According to DFT-r2SCAN, a neutral oxygen-site vacancy in KSrBi<sub>2</sub>O<sub>6</sub> (#26) has a total magnetic moment difference (cell with one vacancy minus perfect cell) of 0.00 Bohr magnetons.

According to DFT-r2SCAN, a neutral oxygen-site vacancy in double perovskite barium lutetium tantalate has a total magnetic moment difference (cell with one vacancy minus perfect cell) of 0.00 Bohr magnetons.

According to DFT-r2SCAN, a neutral oxygen-site vacancy in zinc gallium oxide (#160) has a total magnetic moment difference (cell with one vacancy minus perfect cell) of 0.00 Bohr magnetons.

According to DFT-r2SCAN, a neutral silicon-site vacancy in CaAl<sub>12</sub>Si<sub>4</sub>O<sub>27</sub> (#147) has a total magnetic moment difference (cell with one vacancy minus perfect cell) of 0.00 Bohr magnetons.